formula & space group & system & method & remark & result \\
\hline
a Si dangling bond (backed by two Si and one Ge) near the interface of SiO2 on Si0.75Ge0.25(110) strained to Si & - & 0.9 Å into the Si0.75Ge0.25 from interface 2 & r2SCAN & one site in one model; shallow levels aren't counted & equilibrium defect charge state across the full band gap of Si0.75Ge0.25 0.00 e \\
wurtzite AlN with Li on 2.08% of the cation sites and Si on 4.17% of the cation sites & - & stress-free, one quasi-random Al45Si2LiN48 cell & r2SCAN+rVV10 & this method missed its lab check & high-frequency dielectric constant perpendicular to the c axis 4.20; electronic contribution-only relative permittivity ε∞,33, 3 ∥ c 4.40 \\
low-density non-crystalline InGaZnO4 (mass density 5.53 g/cm³) & - & O atom (neighbours In at 2.09 Å (which has 5 O), In at 2.14 Å (4 O), In at 2.21 Å (5 O), In at 2.21 Å (6 O)), no defects, quench #7 & LAK ΔSCF on r2SCAN geometries & not checked against measurements; a learned potential made the glass & O 1s chemical shift in binding energy, referenced to the average of all O sites in the defect-free film 0.02 eV \\
4H-CSi & - & interstitial O neighboring a B-for-C substitution, 4H polytype, charge 0, spin 1/2, on the hexagonal site of C, about Cs symmetry, nucleus: Si with 3 C at 1.87 to 1.89 Å and 1 B at 1.89 Å, 1.89 Å from the atom with the most spin, mean of 2 alike & DD-PBE0 on HSE06 geometries & this charge is never the stable one; the isotropic part lacks core polarization & Si-29 contact hyperfine constant 18.2 MHz; b(²⁹Si) (A∥ = a + 2b) 0.95 MHz \\
TiO2 (anatase, 8 f.u. cell, 1 Te in place of Ti) & - & at equilibrium lattice parameters & HSE06 on r2SCAN+rVV10 geometries & the same calculation in r2SCAN+rVV10 missed its lab check; these methods wrongly put other TiO2 phases below rutile & energy with the rutile phase taken as zero -55.7 meV per formula unit \\
α-quartz O2Si & - & Ga-for-Si substitution neighboring a C-for-O substitution, charge -1, spin 1, about C1 symmetry, nucleus: O with 2 Si at 1.62 to 1.63 Å, 2.75 Å from the atom with the most spin & HSE06 & - & principal component of A(¹⁷O) with the smallest absolute value -0.27 MHz; principal component of A(¹⁷O) with the second-largest magnitude 0.86 MHz; principal component of A(¹⁷O) with the largest absolute value -4.69 MHz; core-polarization contribution to the ¹⁷O isotropic hyperfine coupling constant 1.51 MHz \\
the gas-phase dissociative electron attachment e⁻ + 4-MeOC6H4NH2 → C6H6NO (SMILES Nc1ccc([O])cc1) + CH3⁻ & - & parent molecule: 4-methoxyaniline & r2SCAN-D4//ωB97X-D3(BJ) & not checked against measurements & thermochemical reaction threshold ΔE(0 K) 2.19 eV \\
gaseous Ru(CH2CHCH2)2(cod) & - & cod: 1,5-cyclooctadiene & PBE0-D3(BJ) & - & dipole moment (magnitude) 0.20 D; highest occupied molecular orbital (HOMO) level -6.08 eV; calculated HOMO-LUMO gap 5.86 eV; zero-point energy 861.6 kJ/mol; absolute entropy at 298 K and standard pressure 477 J/(mol K) \\
clean Ru(0001) surface & - & (ethylcyclopentadienyl)(pyrrolyl)ruthenium adsorbed on a full inhibitor layer of bis(dimethylamino)dimethylsilane (bound by SiMe2(NMe2)2 → SiC6H17N2* + ½ H2; 1.9 per nm²), 1.57 nm² supercell & transition-state theory on r2SCAN+rVV10 & not checked against measurements; it binds more strongly between the inhibitors; rates may be too high at low temperature; with estimated vibrations & Ea(molecular desorption, 250 °C) in the Arrhenius rate law 0.65 eV; log10 A (s⁻¹), molecular desorption, 250 °C 18.0; lg(k_des/s⁻¹), molecular desorption, T = 150 °C 10.2; lg(k_des/s⁻¹), molecular desorption, T = 250 °C 11.7; lg(k_des/s⁻¹), molecular desorption, T = 350 °C 12.7 \\
clean Mo(110) surface & - & MoOCl4 adsorbed on a full inhibitor layer of trimethoxy(propyl)silane (bound by Si(nPr)(OMe)3 → SiC5H13O2* + CH2O* + ½ H2; 2.0 per nm²), less one molecule per cell,, 1.54 nm² slab cell, gas phase at 10 Pa & transition-state theory on optB88-vdW//r2SCAN+rVV10 & not checked against measurements; its electronic state is in doubt; with estimated vibrations & lg θeq for molecular adsorption at 400 °C, with no reactions considered 0.0 \\
clean Cu(111) surface & - & O atom (bonded to C; one of 2 alike) of intact adsorbed CoCp(CO)2, θ = 1.14 nm⁻² & r2SCAN+rVV10 & - & r(O-C) 1.17 angstrom; height along the surface normal, measured from the adsorbate-free slab's topmost heavy atom 2.7 angstrom \\
an isolated pair of neutral B and Ge atoms & - & lowest electronic state found, positive if the Ge end is positive & scalar-relativistic r2SCAN & - & dipole moment μ at an interatomic distance of 0.8 Å 1.07 D; dipole moment μ at an interatomic distance of 0.9 Å 1.18 D; dipole moment μ at an interatomic distance of 1 Å 1.19 D; dipole moment μ at an interatomic distance of 1.1 Å 1.11 D; dipole moment μ at an interatomic distance of 1.2 Å 0.52 D; dipole moment μ at an interatomic distance of 1.3 Å 0.34 D \\
the sublimation Zn2(C8H18NO)2(Et)2(s) → Zn2(C8H18NO)2(Et)2(g) (C8H18NO has SMILES CC(CN(C)C)C(C)(C)[O-]) & - & molecular crystal, space group P21/c, 2 formula units per primitive cell & PBE0-D4//rev-vdW-DF2 & the same calculation in rev-vdW-DF2 missed its lab check on differences between like compounds & vibrationless sublimation energy Δ_subE at 0 K 112.9 kJ/mol; molar sublimation enthalpy Δ_subH_m(298 K) 109.7 kJ/mol; dispersion component (D4) of the static energy of sublimation 132.0 kJ/mol \\
GaN & P63mc & Mg substituting for Ga at an undissociated basal screw dislocation, Burgers vector 1/3⟨11-20⟩, line along ⟨11-20⟩, core structure: shuffle set, in the middle of a six-membered ring, one defect per 12.7 Å of line & r2SCAN & - & distance between magnesium and its closest atom in the bulk, charge -1 2.03 angstrom; Löwdin charge of Mg in the bulk, charge state -1 1.64 e \\
CsCl-type AlSc & - & r2SCAN-relaxed structure & PBEsol + Boltzmann transport with a constant mean free path & the same calculation in r2SCAN missed its lab check & apparent Hall density at T = 295 K based on the magnitude of the average RH 7.03 ×10²² cm⁻³; Hall mobility per nm of mean free path at 295 K 0.450 cm²/Vs \\
free-standing wurtzite (P6_3mc) AlN(0001) slab with 6 cation layers & - & 2×2 periodicity, ion pairs adsorbed at 2 per 33 Å², NH2⁻ on the positive side and H⁺ on the negative side & r2SCAN on r2SCAN+rVV10 geometries & not checked against measurements; unsure, as the film's gap is nearly or fully closed in r2SCAN+rVV10; sensitive to the arrangement of H & vacuum level offset ΔE_vac (positive polar face minus negative polar face) -3.75 eV \\
antipolar Pbca phase of ZrO2 with Mg substituted on 9.38% of the cation sites and 4.69% of the O sites vacant for charge compensation & - & 0 GPa, Zr29Mg3O61 quasirandom supercell, single configuration & r2SCAN+rVV10 & - & mean Bader net atomic charge on magnesium 1.77 e; mean Bader net atomic charge on zirconium 2.68 e; mean Bader net atomic charge on oxygen -1.36 e \\
lone iron atom on a free-standing one-layer 1H-WS2 membrane with a small pore of two neighbouring missing S columns & - & - & rev-vdW-DF2 on r2SCAN+rVV10 geometries & the same calculation in r2SCAN+rVV10 missed its lab check & E_sheet + E_free atom − E_sheet+atom at the most stable site 3.97 eV; energy at the penetration transition state, referenced to the free atom -2.20 eV; energy change from an adatom on the pristine sheet to the most stable site -2.02 eV; ΔETS for passing through the sheet (ref. adatom on pristine sheet) -0.25 eV \\
HfCl4 + SiH2I2 → HfCl3I + SiH2ClI (gas-phase ligand exchange) & - & - & r2SCAN-D4//ωB97X-D3(BJ) & not checked against measurements & enthalpy of reaction at 298 K 3.7 kJ/mol \\
gas-phase reaction Si(CH3)3(OCH3) + cyclo[CH2SiH2CH2SiH2] → Si(CH3)3(CH2SiH2CH2SiH2OCH3) & - & second reactant: a molecular model of a carbosilane ring of two Si; surface modeled: a low-k organosilicate & ωB97M-V//ωB97X-D3(BJ) & - & ratio of the Eckart tunneling-corrected to the uncorrected rate constant for the highest TS at 100 °C 1; ratio of the Eckart tunneling-corrected to the uncorrected rate constant for the highest TS at 200 °C 1; ratio of the Eckart tunneling-corrected to the uncorrected rate constant for the highest TS at 300 °C 1; ratio of the Eckart tunneling-corrected to the uncorrected rate constant for the highest TS at 400 °C 1 \\
the reaction SiH3N(CH3)2* → N(CH3)2* + SiH3* on Si-terminated Mo5Si3(110) & - & - & r2SCAN+rVV10//rev-vdW-DF2 & not checked against measurements & reaction energy for separately adsorbed reactants and products -0.83 eV \\
gas-phase reaction TaCpCl4 → TaCpCl3 + Cl & - & - & PBE0-D3(BJ) & - & enthalpy of bond dissociation at 298 K 323.4 kJ/mol; entropy of reaction, ΔS_rxn (T = 298 K, P = 1 bar) 167 J/(mol K) \\
the reactant complex of the gas-phase reaction Hf(N(CH3)2)3Cp + Si(OH)(NH2)3 → Hf(OSi(NH2)3)(N(CH3)2)2Cp + HN(CH3)2 & - & singlet; second reactant: a molecular model of a silanol on nitride; surface modeled: silicon nitride & PBE0-D3(BJ)//ωB97X-D3(BJ) & not checked against measurements & H(298 K) − ΣH(free reactants, 298 K) -40.8 kJ/mol \\
second activated complex formed as water breaks the B–N bond of B(OH)2-NHSiH3 (a cluster mimicking SiBN) in an aqueous medium & - & 3 further explicit waters, in pure water, associative path; at this point: 3 H transfers & ωB97M-V/SMD//B3LYP-D4 & - & bond order (Wiberg) of the B–N linkage to the departing fragment 0.74; q_IAO(central B) 0.84 e; IAO atomic charge on the departing N atom -1.00 e \\